First-principles data

With r²SCAN, we obtain for Cu at the Σ9 (114)[1-10] symmetric tilt grain boundary in fcc Ir (substituting for Ir, 0.8 solute atoms per nm²) (remark: a lower structure may exist) a shortest Cu-Ir distance of 2.55 Å, a Bader charge of the Cu solute of 0.36 e and an expansion normal to the boundary, relative to the clean one of -0.02 Å.